With PBEsol, we obtain for a neutral S-on-C antisite (SC) in In2CS (R3m, rhombohedral) (28-site supercell) an average outward displacement of the defect's nearest neighbors of 0.168 Å and a maximum host-atom displacement of 0.261 Å.
Calculations on a neutral Al vacancy in Ga2AlPAs2 (P3m1) (24-atom cell) with PBEsol yield an average outward displacement of the defect's nearest neighbors of -0.223 Å and a maximum host-atom displacement of 0.238 Å.
With r2SCAN, we obtain for a neutral Nb-on-Ta antisite (NbTa) (site 4 of 5) in Ta5NbN6 (Pm, monoclinic) (24-site supercell) an average outward displacement of the defect's nearest neighbors of 0.014 Å and a maximum host-atom displacement of 0.018 Å.
With PBE+D3(BJ), we obtain for a neutral Se vacancy in In2SeS (P-3m1) (32-atom cell) an average outward displacement of the defect's nearest neighbors of -0.270 Å and a maximum host-atom displacement of 0.276 Å.
Calculations on the neutral Ag vacancy (VAg) in α′-Ag3In (32-site supercell) with PBEsol yield an average outward displacement of the defect's nearest neighbors of -0.039 Å and a maximum host-atom displacement of 0.100 Å.
With PBEsol, we obtain for the neutral Cu vacancy (VCu) in Cu3Au-type PtCu3 (32-site supercell) an average outward displacement of the defect's nearest neighbors of -0.024 Å and a maximum host-atom displacement of 0.036 Å.
With PBE+D3(BJ), we obtain for a neutral Se vacancy (site 3 of 3) in HfSeTe (P3m1) (36-atom cell) an average outward displacement of the defect's nearest neighbors of 0.039 Å and a maximum host-atom displacement of 0.040 Å.
With PBE, we obtain for a neutral Fe-on-Zn antisite (FeZn) in ZnFe2O4 (I41/amd, tetragonal) (28-site supercell) an average outward displacement of the defect's nearest neighbors of -0.085 Å and a maximum host-atom displacement of 0.121 Å.
With PBE, we obtain for a neutral Co-on-Nb antisite (CoNb) in cubic Laves phase NbCo2 (24-site supercell) an average outward displacement of the defect's nearest neighbors of -0.048 Å and a maximum host-atom displacement of 0.198 Å.
Calculations on the neutral Al vacancy (VAl) in ordered Ga0.5Al0.5N (P3m1, trigonal) (36-atom supercell at +0.5% (0001) epitaxial strain) with PBEsol yield an average outward displacement of the defect's nearest neighbors of 0.237 Å and a maximum host-atom displacement of 0.239 Å.
With r2SCAN, we obtain for the neutral S vacancy (VS) (next to 1 Cu and 3 Ga) in CuGaS2 (Pmn21, orthorhombic) (32-site supercell) an average outward displacement of the defect's nearest neighbors of -0.303 Å and a maximum host-atom displacement of 1.207 Å.
Calculations on a neutral In-on-As antisite (InAs) in ordered In0.75Ga0.25As (P-43m, cubic) (32-site supercell) with PBE yield an average outward displacement of the defect's nearest neighbors of 0.119 Å and a maximum host-atom displacement of 0.145 Å.
Calculations on the neutral P vacancy (VP) (site 2 of 2) in ordered AlP0.4As0.6 (R3m, rhombohedral) (40-site supercell) with PBEsol yield an average outward displacement of the defect's nearest neighbors of -0.184 Å and a maximum host-atom displacement of 0.538 Å.
With PBEsol, we obtain for the neutral As vacancy (VAs) in Ga4AsN3 (P-43m, cubic) (32-site supercell) an average outward displacement of the defect's nearest neighbors of -0.209 Å and a maximum host-atom displacement of 0.209 Å.
Calculations on the neutral Cd vacancy (VCd) in Cd2SnO4 (Pbam, orthorhombic) (28-site supercell) with PBEsol yield an average outward displacement of the defect's nearest neighbors of 0.138 Å and a maximum host-atom displacement of 0.753 Å.
With r2SCAN, we obtain for a neutral Ta-on-Mo antisite (TaMo) (8-fold site) in Ta3WMo2 (Amm2, orthorhombic) (24-site supercell) an average outward displacement of the defect's nearest neighbors of 0.032 Å and a maximum host-atom displacement of 0.049 Å.
With LDA, we obtain for a neutral Co vacancy in Co (Fm-3m) (27-atom cell) an average outward displacement of the defect's nearest neighbors of -0.006 Å and a maximum host-atom displacement of 0.008 Å.
Calculations on a neutral Hf-on-Nb antisite (HfNb) in Hf3Nb2Ga3 (P63/mcm, hexagonal) (32-site supercell) with LDA yield an average outward displacement of the defect's nearest neighbors of 0.026 Å and a maximum host-atom displacement of 0.034 Å.
With PBE, we obtain for the neutral Sn vacancy (VSn) in AgSnSe2 (R-3m, rhombohedral) (28-site supercell) an average outward displacement of the defect's nearest neighbors of 0.149 Å and a maximum host-atom displacement of 0.170 Å.
With PBE+D3(BJ), we obtain for a neutral Se vacancy (site 1 of 3) in NbMo3S5Se3 (P3m1) (36-atom cell) an average outward displacement of the defect's nearest neighbors of -0.008 Å and a maximum host-atom displacement of 0.070 Å.
Calculations on the neutral Ga vacancy (VGa) (next to 2 S and 2 Te) in Ga2Te2S (Cc, monoclinic) (40-site supercell) with PBE yield an average outward displacement of the defect's nearest neighbors of -0.196 Å and a maximum host-atom displacement of 1.363 Å.
With PBE, we obtain for the neutral Pd vacancy (VPd) in SrPd2Ge2 (I4/mmm, tetragonal) (25-site supercell) an average outward displacement of the defect's nearest neighbors of -0.097 Å and a maximum host-atom displacement of 0.124 Å.
Calculations on the neutral Sn vacancy (VSn) in ordered Sn0.5Ge0.5O2 (P2/c, monoclinic) (24-site supercell) with r2SCAN yield an average outward displacement of the defect's nearest neighbors of 0.025 Å and a maximum host-atom displacement of 0.186 Å.
Calculations on a neutral Ta-on-vanadium antisite (Ta_{V}) in TaNbVN3 (P3m1, trigonal) (24-site supercell) with LDA yield an average outward displacement of the defect's nearest neighbors of 0.038 Å and a maximum host-atom displacement of 0.042 Å.
Calculations on a neutral In vacancy in In2GaAs3 (Cm) (30-atom cell) with r2SCAN yield an average outward displacement of the defect's nearest neighbors of -0.223 Å and a maximum host-atom displacement of 0.344 Å.
Calculations on a neutral Ge vacancy (next to 6 S) in Ge4S7Se (R3m) (24-atom cell) with PBEsol yield an average outward displacement of the defect's nearest neighbors of 0.042 Å and a maximum host-atom displacement of 0.069 Å.
Calculations on the neutral O vacancy (VO) in cristobalite SiO2 (P41212, tetragonal) (24-site supercell) with LDA yield an average outward displacement of the defect's nearest neighbors of -0.270 Å and a maximum host-atom displacement of 1.036 Å.
With PBE, we obtain for a neutral N vacancy (next to 6 Sc) in Sc3TiN4 (Pm-3m) (32-atom cell) an average outward displacement of the defect's nearest neighbors of 0.064 Å and a maximum host-atom displacement of 0.064 Å.
Calculations on a neutral Al vacancy in RuAl2 (Fddd) (24-atom cell) with r2SCAN yield an average outward displacement of the defect's nearest neighbors of -0.068 Å and a maximum host-atom displacement of 0.233 Å.
With PBEsol, we obtain for the neutral Ga vacancy (VGa) (6-fold site) in Ru3Ga4 (P-1, triclinic) (35-site supercell) an average outward displacement of the defect's nearest neighbors of -0.077 Å and a maximum host-atom displacement of 0.285 Å.
With PBE, we obtain for a neutral P-on-B antisite (PB) (site 3 of 5) in B5N2P2As (Cm, monoclinic) (40-site supercell) an average outward displacement of the defect's nearest neighbors of 0.236 Å and a maximum host-atom displacement of 0.471 Å.
Calculations on a neutral As-on-P antisite (site 3 of 3) in In4Ga2P3As3 (P1) (24-atom cell) with r2SCAN yield an average outward displacement of the defect's nearest neighbors of 0.053 Å and a maximum host-atom displacement of 0.060 Å.